First-principles data

When Ru2GeSi (space group Fm-3m) is calculated with r2SCAN, the electronic density of states near the Fermi level (within about 0.2 eV) is 0.168 states/eV per atom and the mean carrier speed at the Fermi energy is 9.036 10⁵ m/s.
When Mn$_4$GaAl (space group Cmmm) is calculated with r2SCAN, the electronic density of states near the Fermi level (within about 0.2 eV) is 1.009 states/eV per atom.